PBEsol predicts that Si₆CSn₂Ge₃ in C2, monoclinic (-0.8% biaxial strain in the (001) plane) has a lowest ω_opt(Γ) (< 0 if imaginary) of 66.24 cm^-1.

HSE06 gives Mg₃Au₂Cu in Cmmm, orthorhombic a lowest ω_opt(Γ) (< 0 if imaginary) of 41.52 cm^-1.

PBEsol gives Sb₂AlP₂As in P3̄m1, trigonal a lowest ω_opt(Γ) (< 0 if imaginary) of 29.46 cm^-1.

PBEsol gives Hf₅Mo in Cmmm, orthorhombic a lowest ω_opt(Γ) (< 0 if imaginary) of 43.47 cm^-1.

rVV10 gives Al₄Se₄BrClI₂ in P1, triclinic (on the lattice of Al4Te4BrClI2) a lowest ω_opt(Γ) (< 0 if imaginary) of 22.86 cm^-1.

PBEsol predicts that Cs₃Ag₃As₂ in R3̄m, rhombohedral (on the lattice of Cs3Ag3P2) has a lowest ω_opt(Γ) (< 0 if imaginary) of 45.65 cm^-1, a mean clamped-ion dielectric constant of 7.808 and a directionally averaged long-wavelength refractive index of 2.794.

PBEsol predicts that K₃AuI₂ in I4/mmm, tetragonal has a lowest ω_opt(Γ) (< 0 if imaginary) of 19.31 cm^-1, a mean clamped-ion dielectric constant of 3.263, a directionally averaged long-wavelength refractive index of 1.806 and a signed birefringence (n_ε − n_ω) of -0.009.

r²SCAN gives In₄As₂NP in Cm, monoclinic (at 2 GPa) a lowest ω_opt(Γ) (< 0 if imaginary) of 32.60 cm^-1.

r²SCAN predicts that Cu2CdSiS2Se2 in Fmm2 (at 2 GPa) has a lowest ω_opt(Γ) (< 0 if imaginary) of 47.37 cm^-1.

EAM (force field) gives Mg₃Zr₂ in R3̄m, rhombohedral (+1% biaxial strain in the (0001) plane) a lowest ω_opt(Γ) (< 0 if imaginary) of 60.92 cm^-1.

SevenNet-0 (machine-learned potential) predicts that In3Al2P4Sb in Imm2 (+1.6% uniaxial strain along [100]) has a lowest ω_opt(Γ) (< 0 if imaginary) of 45.12 cm^-1.

r²SCAN predicts that D022 VPd₃ (+2% biaxial strain in the (001) plane, other dimensions held) has a lowest ω_opt(Γ) (< 0 if imaginary) of 131.6 cm^-1.

HSE06 gives vanadium mononitride (VN) in P6̄2m, hexagonal (on the lattice of TiN) a lowest ω_opt(Γ) (< 0 if imaginary) of 215.3 cm^-1.

PET-MAD-S 1.6+D3(BJ) (machine-learned potential) predicts that Li₂GeSe₃ in Imm2, orthorhombic (+1% biaxial strain in the (001) plane) has a lowest ω_opt(Γ) (< 0 if imaginary) of 51.91 cm^-1.

r²SCAN gives pyrochlore lutetium dititanate (+1% uniaxial strain along [001], other dimensions held) a lowest ω_opt(Γ) (< 0 if imaginary) of -29.97 cm^-1, a mean clamped-ion dielectric constant of 5.477, a directionally averaged long-wavelength refractive index of 2.340 and a signed birefringence (n_ε − n_ω) of 0.009.

PBEsol gives MoZr2TiN4 in Cmmm a lowest ω_opt(Γ) (< 0 if imaginary) of 54.08 cm^-1.

r²SCAN predicts that BaScZn₄ in Pmmm, orthorhombic has a lowest ω_opt(Γ) (< 0 if imaginary) of 76.71 cm^-1.

r²SCAN gives Heusler ZrPd₂Al in Fm3̄m, cubic (+2% biaxial strain in the (001) plane) a lowest ω_opt(Γ) (< 0 if imaginary) of 58.37 cm^-1.

PBEsol predicts that CaO in P63/mmc (+0.75% biaxial strain in the (0001) plane) has a lowest ω_opt(Γ) (< 0 if imaginary) of 177.2 cm^-1, a mean clamped-ion dielectric constant of 3.928, a directionally averaged long-wavelength refractive index of 1.982 and a signed birefringence (n_ε − n_ω) of 0.040. When unstrained CaO (Fm-3m) is measured, the electronic permittivity is 3.28 (square of refractive index). When unstrained CaO (lime, Fm-3m) is measured, the refractive index is 1.838 (at 589 nm).

r²SCAN gives Be₂Zn₂TeSe₃ in Pm, monoclinic (+2% biaxial strain in the (100) plane, other dimensions held) a lowest ω_opt(Γ) (< 0 if imaginary) of 57.12 cm^-1, a mean clamped-ion dielectric constant of 6.312 and a directionally averaged long-wavelength refractive index of 2.512.

PBEsol predicts that GaAlP₂ in P4̄m2, tetragonal has a lowest ω_opt(Γ) (< 0 if imaginary) of 116.5 cm^-1, an orientation-averaged phonon thermal conductivity at room temperature of 46.50 W/(m·K), an in-plane (⊥ c) lattice thermal conductivity at room temperature of 49.78 W/(m·K), a c-axis κ_lat at room temperature of 39.95 W/(m·K) and a lattice thermal conductivity (κ_xx + κ_yy + κ_zz)/3 at room temperature with one isotope per element of 47.58 W/(m·K).

r²SCAN gives K₂RhO₂F in P3̄m1, trigonal a lowest ω_opt(Γ) (< 0 if imaginary) of 104.2 cm^-1.

r²SCAN gives magnesium silicofluoride (MgSiF₆) in Fm3̄m, cubic a lowest ω_opt(Γ) (< 0 if imaginary) of -56.57 cm^-1, a mean clamped-ion dielectric constant of 1.810, a directionally averaged long-wavelength refractive index of 1.345 and a signed birefringence (n_ε − n_ω) of 0.000.

r²SCAN gives NaCa2CsCl6 in R3 a lowest ω_opt(Γ) (< 0 if imaginary) of 38.02 cm^-1, a mean clamped-ion dielectric constant of 2.562, a directionally averaged long-wavelength refractive index of 1.601 and a signed birefringence (n_ε − n_ω) of -0.005.

r²SCAN+D3(BJ) gives TiMo₃S₆Te₂ in P3m1, trigonal a lowest ω_opt(Γ) (< 0 if imaginary) of 18.07 cm^-1.

PET-OMAD-S (machine-learned potential) predicts that CaYSbS in R3m, rhombohedral has a lowest ω_opt(Γ) (< 0 if imaginary) of 129.9 cm^-1.

HSE06 gives HfCoGe₂ in P4/nmm, tetragonal (+4.5% biaxial strain in the (110) plane, other dimensions held) a lowest ω_opt(Γ) (< 0 if imaginary) of 75.09 cm^-1.

PET-OMat-S (machine-learned potential) predicts that W₂Re in Cmmm, orthorhombic has a lowest ω_opt(Γ) (< 0 if imaginary) of 57.43 cm^-1.

PBEsol gives HfPtSi in F4̄3m, cubic (at 5 GPa) a lowest ω_opt(Γ) (< 0 if imaginary) of 194.1 cm^-1, an orientation-averaged phonon thermal conductivity at room temperature of 34.52 W/(m·K) and a lattice thermal conductivity (κ_xx + κ_yy + κ_zz)/3 at room temperature with one isotope per element of 35.64 W/(m·K).

PBEsol predicts that Cd₂ZnSeTe₂ in Cm, monoclinic has a lowest ω_opt(Γ) (< 0 if imaginary) of 38.61 cm^-1.

r²SCAN gives Al₄InP₃Se₃ in Pmm2, orthorhombic (on the lattice of Al4GaP3Se3) a lowest ω_opt(Γ) (< 0 if imaginary) of 50.43 cm^-1, a mean clamped-ion dielectric constant of 6.693 and a directionally averaged long-wavelength refractive index of 2.587.

PBEsol predicts that FeRu₃Ga₁₂ in Amm2, orthorhombic (+3.6% biaxial strain in the (001) plane) has a lowest ω_opt(Γ) (< 0 if imaginary) of 57.98 cm^-1.